Calculated properties

ωB97X-D3(BJ) gives the gas-phase abstraction WH2Cp2 + H → WHCp2 + H2 a ΔS‡(298 K, 1 bar) relative to separated reactants on the doublet surface of -81.9 J/(mol K) and a ZPE(TS) − ΣZPE(isolated reactants) for the doublet path of 11.3 kJ mol⁻¹.

PBE0-D4//rev-vdW-DF2 gives solid Ni(C7H14NS2)2 (C7H14NS2 has SMILES CCCCN(CC)C(=S)[S-]) (molecular crystal, space group P21/c, 2 formula units per primitive cell) (remark: the same calculation in rev-vdW-DF2 missed its lab check on differences between like compounds; melting and decomposition are ignored; this method overstates metal-organics' vapor pressures, on average over tenfold; a very soft mode may overstate the entropy and pressure) a log10 of the vapor pressure in Pa at 25 °C of -8.8, a log10 of the vapor pressure in Pa at 200 °C of 2.2, a log10 of the vapor pressure in Pa at 250 °C of 3.9, a log10 of the vapor pressure in Pa at 300 °C of 5.4 and a temperature at which the vapour pressure of the solid reaches 1 Torr of 472 K.

LAK on r²SCAN geometries predicts that SnO2 (P42/mnm) heavily doped with S to 1.7×10²¹ cm⁻³ (3.12% substitution of O) (periodic array of neutral dopants, at the undoped r2SCAN lattice, site symmetry m, no spin-orbit coupling) (remark: not checked against measurements; another form is close in energy, and other methods may prefer it) has a M_rms·V_cell for dopant scattering of electrons (q = 0.82 Å⁻¹, states 1.90 eV from E_c) of 8 eV Å³.

HSE06 ΔSCF on r²SCAN+rVV10 geometries predicts that a surface O atom (bonded to Zr, and to Zr of the adsorbate; accepting an H bond from O; 0.4 Å above the adsorbate-free surface's top heavy atom) beside the adsorbed product of the step O-H* + Zr(NMe2)4 → O-Zr(NMe2)3* + HNMe2 on hydroxylated monoclinic ZrO2(-111), with 4.5 bridging OH per nm² (coverage 0.75 per nm²) (remark: its lab check passed, but had no case like this; the product may have lower forms) has an O 1s core ionization energy (relative to the vacuum level of the surface with no adsorbate, calibrated using one experimental peak) of 534.38 eV and an O 1s relative binding energy (substrate line set to zero) of -0.25 eV.

r²SCAN+rVV10 gives wurtzite AlN alloyed with Zn and Ti at 16.7% and 16.7% of the cation sites, respectively (stress-free, one quasi-random Al32Zn8Ti8N48 cell) a Bader charge of Al (average) of 2.50 e, a Bader charge of Zn (average) of 1.11 e, a Bader charge of Ti (average) of 2.04 e and a Bader charge of N (average) of -2.19 e.

HSE06-D3//r²SCAN+rVV10 predicts that CH4 on H-terminated Si0.5Ge0.5(100)-(2×1), with one H per dimer atom (coverage 0.82 per nm², intact) (remark: not checked against measurements; one random arrangement of the alloy) has an adsorption energy, negative when adsorption is favourable of -0.18 eV.

TASK predicts that V_O defect in the interface region of a-SiO2 on a-InGaZnO4 (0.3 Å into the amorphous SiO2 from interface 1) (remark: one site in one model; a metastable level in HSE06; a nearby site is lower; a lower state of another sort isn't counted; the same calculation in HSE06 missed its lab check) has a (+2/+1) charge transition level above the a-InGaZnO4 VBM of 2.24 eV.

CCSD(T)//ωB97X-D3(BJ) predicts that the loss of F⁻ from WF4 on gas-phase electron attachment to leave neutral WF3 (remark: not checked against measurements; a ground state's spin is unsure) has a thermodynamic threshold energy at 0 K of 2.11 eV.

hybrid DFT (HSE06) gives an O vacancy decorated with NH near the interface of amorphous Al2O3 on amorphous InGaZnO4 (0.2 Å into the amorphous InGaZnO4 from interface 1) (remark: one site in one model; this method missed its lab check) an a_iso (14N, atom with the most spin, q = +1) of 28.0 MHz.

r²SCAN molecular dynamics gives the recoil ejection of Cl from the surface of α-quartz SiO2(0001) with 9.7 geminal silanols per nm², then modified (OH replaced by Cl: 0.7 per nm²) (kick along the outward normal to the Cl atom, which has 1 Cl-Si bond to the surface and is outermost, 1.44 nm² cell at 0 K) (remark: not checked against measurements; from the kinematics of one elastic head-on hit from behind, so not a sputtering threshold) a lowest helium ion kinetic energy that can impart the threshold recoil of 16.8 eV, a lowest neon ion kinetic energy that can impart the threshold recoil of 6.62 eV, a lowest argon ion kinetic energy that can impart the threshold recoil of 6.14 eV, a lowest krypton ion kinetic energy that can impart the threshold recoil of 7.32 eV, a lowest xenon ion kinetic energy that can impart the threshold recoil of 9.14 eV and an electron energy at which the maximum energy transfer T_max equals the threshold recoil energy of 90.8 keV.

rev-vdW-DF2 gives the reaction CoCp2* → Co(cyclo[CCHCHCHCH])(Cp)* + H* on Al/Co-terminated CoAl(110) (remark: this method puts whole depositions too far uphill; the program warned about an electronic state) an energy of reaction with all species adsorbed separately of -1.80 eV.

binary-encounter-Bethe (BEB) theory on Hartree-Fock orbitals with an ωB97M-V threshold predicts that gaseous IrCp(C4H6) (name: (butadiene)(cyclopentadienyl)iridium) (remark: not checked against measurements; Hartree-Fock's electronic state may differ from DFT's) has a total cross section for ionization by electron impact at 8 eV of 0.188 Å², a total cross section for ionization by electron impact at 10 eV of 0.942 Å², a total cross section for ionization by electron impact at 12 eV of 2.41 Å², a total cross section for ionization by electron impact at 15 eV of 5.19 Å², a total cross section for ionization by electron impact at 20 eV of 10.6 Å² and a total cross section for ionization by electron impact at 30 eV of 18.6 Å².

RPBE//rev-vdW-DF2 gives the reaction Ru(cymene)(tmm)(g) + 9 H2(g) + 3 NH3(g) → Ru(s) + 3 HCN(g) + 11 CH4(g) (cymene: p-cymene, tmm: trimethylenemethane) (remark: this method missed its lab check, putting depositions too far uphill) an electronic reaction energy ΔE_r of -6.79 eV, a free energy of reaction, ΔG_r, at 200 °C and a partial pressure of 1 bar for each gas of -7.55 eV, a free energy of reaction, ΔG_r, at 300 °C and a partial pressure of 1 bar for each gas of -7.88 eV and a free energy of reaction, ΔG_r, at 400 °C and a partial pressure of 1 bar for each gas of -8.18 eV.

r²SCAN-D4//ωB97X-D3(BJ) predicts that the gas-phase dissociative electron attachment e⁻ + GaH3(SMe2) → GaH2(SMe2)⁻ (as loosely held pieces) + H (remark: not checked against measurements) has a thermodynamic threshold energy at 0 K of 2.72 eV.

PBEsol on r²SCAN+rVV10 geometries predicts that a metal-ferroelectric-metal stack of (111)-oriented Pca2_1 Hf0.5Zr0.5O2 and N-terminated VN(111) at zero bias (6 cation planes thick, ordered alloy, rock-salt VN strained to fit the film, abrupt single-domain model, polarization counted from cubic fluorite) (remark: the same calculation in r2SCAN+rVV10 missed its lab check; the electrode is strained by up to 6.9%; an electrode reconstructed; includes any change in the interface's bonding) has a Φ_n(P away from electrode) − Φ_n(P toward electrode) of 0.11 eV.

transition-state theory on rev-vdW-DF2//r²SCAN+rVV10 predicts that the reaction O-H* + HfCpCl3 → O-HfCl3* + CpH (HfCpCl3 = trichloro(cyclopentadienyl)hafnium) on amorphous WO3 with 4.1 OH per nm² (a model of tungsten's native oxide) (1.46 nm² cell, gas at 10 Pa) (remark: this method missed its lab check on sticking probabilities; one patch of a glass that a learned potential made; with estimated vibrations) has a log₁₀ of the net reaction rate per surface site (s⁻¹) at 150 °C, side reactions ignored of 0.0, a log₁₀ of the net reaction rate per surface site (s⁻¹) at 250 °C, side reactions ignored of -0.5, a log₁₀ of the net reaction rate per surface site (s⁻¹) at 350 °C, side reactions ignored of -0.8 and a log₁₀ of the net reaction rate per surface site (s⁻¹) at 450 °C, side reactions ignored of -0.9.

B3LYP-D4/C-PCM gives the aqueous cleavage of the Ge-Si bond of Ge(SiH3)3-SiH3 (a cluster model of SiGe) by HF2⁻ (3 further explicit waters, etchant at 1 mol/L, direct path with no adduct) (remark: this method missed its lab check; ωB97M-V's barriers for Ge and SiGe are far above those from measured etch rates) a Gibbs energy change at 25 °C on going from the structure at the foot of the ωB97M-V barrier to the one at its top of 191.1 kJ mol⁻¹.

DFT (r2SCAN) gives a Ga atom (bonded to 4 O at 1.83 to 1.88 Å) (the higher in coupling of 2 such) in amorphous In-Ga oxide (In:Ga = 3:1) (defect-free, quenched sample 2) (remark: such values missed their lab check; a learned potential made the glass) a gallium-71 quadrupolar coupling C_Q of 17.9 MHz and an asymmetry parameter η of the electric field gradient tensor of 0.15.

ωB97M(2)//PBE0-D3(BJ) predicts that the gas-phase reaction CoCp(C2H4)(CO) → CoCp(C2H4) + CO (remark: this method missed its lab check; far from the other functionals) has a bond dissociation enthalpy, ΔH_298 of 291.9 kJ mol⁻¹.

scalar-relativistic r²SCAN gives a single gas-phase pair of neutral Cs and Hf atoms (lowest electronic state found, spin-unrestricted) a net number of unpaired spins at a separation of 0.4 Å of 1, a net number of unpaired spins at a separation of 0.45 Å of 1, a net number of unpaired spins at a separation of 0.6 Å of 1, a net number of unpaired spins at a separation of 0.7 Å of 1, a net number of unpaired spins at a separation of 0.8 Å of 1 and a net number of unpaired spins at a separation of 0.9 Å of 1.

HSE06 on r²SCAN geometries gives an O atom (bonded to 2 In and 1 Zn; 2.34 Å from the defect) at interstitial H (charge +1; as a hydroxyl; nearest metals Zn at 2.4 Å, Ga at 2.5 Å, In at 2.7 Å, Zn at 2.8 Å and Ga at 3.1 Å) in amorphous In-Ga-Zn oxide (In:Ga:Zn = 2:1:1) (remark: such values missed their lab check; a learned potential made the glass) an electric quadrupole coupling constant C_Q of the O-17 nucleus of 2.86 MHz.

rev-vdW-DF2 predicts that dissociation of adsorbed Ni(cyclo[C(CHCH3)CHCHCHCH]) into Ni* and cyclo[C(CHCH3)CHCHCHCH]* on Ni(111) (remark: this method puts whole depositions too far uphill) has an energy of reaction with all species adsorbed separately of 0.03 eV.

ωB97M-V//ωB97X-D3(BJ) gives the gas-phase dissociative electron attachment e⁻ + BHEt2 → BEt2 + H⁻ (remark: not checked against measurements) a thermodynamic threshold energy at 0 K of 3.69 eV.

r²SCAN-D4//ωB97X-D3(BJ) predicts that the gas-phase dissociative ionization e⁻ + GeCp(OH) → GeCp⁺ + OH + 2 e⁻ (remark: not checked against measurements) has a thermodynamic threshold energy at 0 K of 9.38 eV.

HSE06 on r²SCAN geometries gives an O atom (bonded to 1 In, 2 Ga and 1 Zn; 3.58 Å from the defect) at interstitial H (charge +1; as a hydroxyl; nearest metals Ga at 2.3 Å, Ga at 2.5 Å, In at 3.2 Å, Ga at 3.4 Å and In at 3.5 Å) in amorphous InGaZnO4 quenched at 270 K/ps (remark: such values missed their lab check; a learned potential made the glass; includes a lasting rearrangement of the glass) an electric quadrupole coupling constant C_Q of the O-17 nucleus of -1.49 MHz.

DD-RSH-CAM predicts that an interstitial oxygen atom in rhombohedral AlF3 (remark: a lower state may be missing; the host's gap may be too wide; this method missed its lab check) has a (+/0) charge transition level above the VBM of 5.25 eV, a (+/0) charge transition level below the CBM of 10.26 eV, a (0/−) charge transition level above the VBM of 9.53 eV and a (0/−) charge transition level below the CBM of 5.99 eV.

ωB97M(2)//PBE0-D3(BJ) predicts that the gas-phase reaction HfCp(OiPr)3 → HfCp(OH)(OiPr)2 + propene (remark: not checked against measurements) has a 298 K reaction enthalpy of 74.9 kJ mol⁻¹.

r²SCAN+rVV10 gives a surface Hf atom (bonded to 5 O, and to N of the adsorbate; 0.8 Å below the adsorbate-free surface's top heavy atom) beside intact adsorbed aniline on bare monoclinic HfO2(001) (coverage 0.95 per nm²) (remark: the surface is metastable, as it has a lower form) a d_min(Hf–O) of 1.99 Å, a maximum Hf–O bond length of 2.33 Å and a Hf–N bond length to the adsorbate of 2.37 Å.

DFT (r2SCAN) gives Ti vacancy in TiSi (space group Pnma) a ΔV_rel, 192-site supercell of -2.1 Å^3 and a separation between the vacancy center and the closest silicon atom of 2.45 Å.

hybrid DFT (HSE06) gives the aluminum vacancy in wurtzite AlN (space group P6_3mc, no. 186) (charge -1, spin 1, about Cs symmetry, nucleus: Al with 4 N at 1.87 to 1.90 Å, 1.87 Å from the atom with the most spin) (remark: the isotropic part lacks core polarization) a smallest-magnitude principal value of the ²⁷Al hyperfine tensor of -12.8 MHz, a ²⁷Al principal hyperfine constant A_ii (middle in magnitude) of -14.0 MHz and a largest-magnitude principal value of the ²⁷Al hyperfine tensor of -14.5 MHz.

B2GP-PLYP-D3(BJ)//ωB97X-D3(BJ) predicts that the gas-phase EI fragmentation AsHF2 + e⁻ → [AsF2]⁺ + H + 2e⁻ (remark: not checked against measurements) has a thermodynamic threshold energy at 0 K of 11.81 eV.

DFT (r2SCAN) predicts that an H atom (neighbours Zn at 1.68 Å (which has 3 O), Zn at 1.77 Å (3 O), In at 2.25 Å (4 O); nearest O at 2.73 and 2.90 Å) at an O vacancy holding one H (charge +1; as H on metal; the missing O was bonded to 1 In, 1 Ga and 2 Zn; nearest metals Zn at 2.0 Å, Zn at 2.0 Å, In at 2.2 Å, Ga at 2.5 Å and Zn at 3.4 Å) in amorphous mixed oxide of indium, gallium and zinc in the atomic proportions 1:1:2 (remark: such values missed their lab check, which had only other elements; a learned potential made the glass) has a C_Q (e²qQ/h) of ²H of -0.040 MHz and an asymmetry parameter η of the electric field gradient tensor of 0.57.